Simulation summary

HISS gives a vacant Si site (Va_{Si}) in quartz (silicon(IV) oxide) (P3221, No. 154) (spin magnetic moments of 0 and 1 μB in charge states -2 and -3, respectively) (remark: a lower electronic state was found; an unsure charge correction; from an extrapolated curve; such values missed their lab check) a relaxation energy (charge -3, from the geometry of charge -2) of 4.86 eV.
r2SCAN + T-matrix and Boltzmann transport gives O incorporated on the C sublattice (O_{C}) in 4H-carborundum (P63mc, No. 186) (polytype 4H, site C_h, q = +2, N_def = 1E20 cm^-3, carrier scattering excluded) (remark: this method missed its lab check on dopants that give free carriers; the defect's scattering is probably a little low) a lattice thermal conductivity at 300 K (perpendicular to c) of 255 W/(m K) and a lattice thermal conductivity at 300 K (along c) of 213 W/(m K).
B2GP-PLYP-D3(BJ)//ωB97X-D3(BJ) gives gaseous BH(NH3) (name: amminehydridoboron) (remark: not checked against measurements; a ground state's spin is unsure) a vertical ionization energy of 6.39 eV and an adiabatic ionization energy of 6.02 eV.
r2SCAN+rVV10//rev-vdW-DF2 predicts that the surface dissociation step Rh(CH2CHCH2)2* + * → Rh(CH2CHCH2)(CH2CHCH)* + H* on Al/Rh-terminated RhAl(110) (remark: this method puts whole depositions too far uphill) has a reaction energy (each species adsorbed separately) of -0.50 eV.
DD-RSH-CAM gives Ce on Zr's site in ZrO2 (Pca21) a distance from the Ce atom to its nearest neighbour, O (charge -3) of 2.26 Å and a displacement of the Ce atom from the lattice site (charge -3) of 0.23 Å.
r2SCAN on HSE06 geometries gives a pair made of the O self-interstitial and the O self-interstitial (O_{i}–O_{i}) in monoclinic hafnium(IV) oxide (charge +1, spin 1/2, about C1 symmetry, nucleus: O with 1 O at 1.37 Å and 3 Hf at 2.21 to 2.82 Å, part of the defect and with the most spin) (remark: the sign means little, as η is near 1) a quadrupole coupling eQVzz/h of ¹⁷O of 13.4 MHz.
DFT (r2SCAN) predicts that Ta-for-Mo substitution at the (112)[1-10] symmetric tilt grain boundary in MoSi2 with the C11b structure (most favorable segregation site, 1 solute per 0.82 nm²) has a shortest Ta-Si distance from the solute of 2.60 Å, a shortest Ta-Mo distance from the solute of 3.38 Å, a Bader charge of the Ta solute of 1.02 e and a Voronoi volume of the Ta solute of 15.9 Å³.
HSE06 (relaxed in HSE06) + transition-state theory with r2SCAN prefactors gives a V_O filled by two H in amorphous Ga-Zn-O, Ga:Zn = 1:5 (averaged over sites) (remark: a learned potential made the glass; not checked against measurements) a log10 of the lowest-barrier hop's rate per second (charge 0, H moves among the metals, at 100 °C) of 4.2, a log10 of the lowest-barrier hop's rate per second (charge 0, H moves among the metals, at 250 °C) of 6.8 and a log10 of the lowest-barrier hop's rate per second (charge 0, H moves among the metals, at 400 °C) of 8.2.
DFT (PBEsol) predicts that the band of the Si-H stretch of SiH bonded to three Si (one mode per cell) at the reacting site before the step SiH2Cl2(g) → SiHCl2* + H* (at two bonded surface atoms (bare Ge and bare Ge)) on Si(110) covered with hydrogen except at the reacting site (1.3 nm² supercell) has a mean length of the stretching bonds of 1.510 Å.
PBEsol on HSE06 geometries predicts that a vacant Zn site (Va_{Zn}) in InGaZnO4 (indium gallium zinc oxide) (P2/m, No. 10) (Ga and Zn ordered in rows, charge -1, spin 1/2, about Cs symmetry, nucleus: In with 6 O at 2.13 to 2.21 Å, 2.2 Å from the atom with the most spin) (remark: this charge is never the stable one) has a quadrupole coupling eQVzz/h of ¹¹⁵In of 148 MHz and a net spin on the atom (in its Voronoi cell) of -0.004 electrons.
ωB97M-V/SMD//B3LYP-D4 gives the first reaction intermediate formed when the HF2⁻ ion cleaves the Sc-O bond of Sc(OH)2(H2O)-OSc(OH)2(H2O) (a model cluster for Sc2O3) in aqueous solution (3 further explicit waters, etchant at 1 mol/L, a path on which the metal first binds the new group; at this point: with the bond whole and a new group other than water on the metal) a Sc-O Wiberg bond order (bond to the leaving group) of 0.37, an intrinsic atomic orbital charge on the central Sc of 1.36 e, an intrinsic atomic orbital charge on the leaving O of -0.86 e and a Sc-F Wiberg bond order (new bond) of 0.60.
B2GP-PLYP-D3(BJ)//ωB97X-D3(BJ) gives the gas-phase dissociative electron attachment e⁻ + Zr(vinyl)(OMe)3 → Zr(OMe)3⁻ + C2H3 (remark: not checked against measurements) a thermochemical threshold energy at 0 K of 3.17 eV.
rev-vdW-DF2 gives substrate-free 1L h-BN with one adsorbed Se atom (remark: not checked against measurements) a formation energy when neutral (from solid Se) of 2.17 eV.
hybrid DFT (HSE06) predicts that P incorporated on the Ga sublattice (P_{Ga}) in zinc blende gallium monoarsenide (F-43m, No. 216) (charge +1, spin 1/2, about C3v symmetry, nucleus: As with 1 P at 2.42 Å and 3 Ga at 2.50 Å, 3.96 Å from the atom with the most spin) has a quadrupole coupling eQVzz/h of ⁷⁵As of 154 MHz, a field-gradient asymmetry η of 0.00, a net spin on the atom (in its Voronoi cell) of 0.087 electrons, a net s spin on the atom (in its PAW sphere) of 0.003 electrons and a net p spin on the atom (in its PAW sphere) of 0.040 electrons.
RPBE//rev-vdW-DF2 predicts that the reaction Mo(N(CH3)2)(NH3)* → Mo(HN(CH3)2)(NH2)* on Mo/N-terminated β-Mo2N(001) has an activation barrier from the adsorbed reactant of 1.15 eV.
DFT (r2SCAN) predicts that N trapped at a vacancy in Mo (Im-3m) (N next to 5 Mo) (remark: rough, from a coarse k-mesh) has a relaxation volume of -3.4 Å³.
HISS predicts that an O vacancy near the interface of amorphous Al2O3 on amorphous InGa3Zn2O8 (1.1 Å into the amorphous InGa3Zn2O8 from interface 1, at a site bonded to 2 Ga + 1 In) (remark: one site in one model; shallow levels aren't counted; a lower structure may be missing) has a stable charge across the gap of amorphous InGa3Zn2O8 of 2 e.
DFT (r2SCAN) gives an O atom (bonded to 2 In and 2 Zn; 2.51 Å from the defect) at an O vacancy (charge +2; the missing O was bonded to 1 In and 3 Zn; nearest metals Zn at 2.0 Å, Zn at 2.0 Å, Zn at 2.3 Å, In at 2.4 Å and In at 3.3 Å) in amorphous In-Ga-Zn-O (In:Ga:Zn = 1:1:2) (remark: not checked against measurements; a learned potential made the glass; includes a lasting rearrangement of the glass; without the cell's charged background, about 0.2 eV higher per unit of positive charge; with the core hole its sign may differ) an initial-state O 1s binding-energy shift (relative to its element's mean in the defect-free film) of 0.51 eV and an initial-state O 1s binding-energy shift (relative to the same atom without the defect) of 0.83 eV.
rev-vdW-DF2 gives CH2C(CH)CH2* + O* → CH2C(C)CH2* + OH* on Ru(10-11) (remark: not checked against measurements) a reaction energy (each species adsorbed separately) of 0.04 eV.
PBE0-D3(BJ) on r2SCAN+rVV10 geometries gives the reaction Ti-O + NH3 → Ti-NH2 + H-O of one molecule with one Ti-O bond in vitreous TiO2 (single typical site: bond length 2.02 Å, Ti under attack with 6 O neighbors, departing O with 3 Ti neighbors and angles to the bond of 109° and 129°) (remark: a learned potential made the glass; the attacked bond doesn't fully break) a theoretical gap of the cell at Γ (at the transition state) of 4.78 eV and a theoretical gap of the cell at Γ (in the product) of 4.67 eV.
DFT (r2SCAN) predicts that an O atom (bonded to 2 In, 1 Ga and 1 Zn; 2.92 Å from the defect) at an O vacancy holding one H (charge -1; as H on metal; the missing O was bonded to 2 In and 2 Zn; nearest metals Zn at 1.8 Å, Zn at 1.9 Å, In at 2.1 Å, In at 2.5 Å and Zn at 3.6 Å) in amorphous In-Ga-Zn oxide (In:Ga:Zn = 4:2:3) (remark: not checked against measurements; a learned potential made the glass; it may ionize in a larger cell; metals trap two of the electrons, and in HSE06 such forms are almost never as stable as charge +1; without the cell's charged background, about 0.2 eV higher per unit of positive charge; with the core hole its sign may differ) has an initial-state O 1s binding-energy shift (relative to its element's mean in the defect-free film) of 0.26 eV and an initial-state O 1s binding-energy shift (relative to the same atom without the defect) of 0.18 eV.
r2SCAN+rVV10 predicts that wurtzite AlN co-doped with Mg (6.25% of cation sites) and W (2.08% of cation sites) (stress-free, Al44Mg3WN48 SQS supercell, one configuration, monodomain) (remark: this method missed its lab check) has a piezoelectric constant d33 of 6.6 pm/V, a piezoelectric constant d31 of -2.5 pm/V, a piezoelectric constant d15 of -2.6 pm/V and a piezoelectric constant d33,f of a clamped film (along c) of 4.96 pm/V.
hybrid DFT (HSE06) predicts that Ti on Si's site next to a vacancy of N in beta-Si3N4 (P63/m) (charge 0, spin 1/2, on the N site with 3 Si at a mean 1.73 Å, about Cs symmetry, nucleus: Si with 3 N at 1.75 Å, 2.77 Å from the atom with the most spin) (remark: the isotropic part lacks core polarization) has a principal ²⁹Si hyperfine value (smallest in size) of -119 MHz, a principal ²⁹Si hyperfine value (middle in size) of -120 MHz and a principal ²⁹Si hyperfine value (largest in size) of -150 MHz.
ωB97M-V//ωB97X-D3(BJ) gives gaseous OtBu (name: tert-butoxyl radical) a O 2p share of the extra electron's orbital in the relaxed anion of 81 %, a C 2p share of the extra electron's orbital in the relaxed anion of 11 % and a root-mean-square radius of the extra electron's orbital in the relaxed anion of 1.4 Å.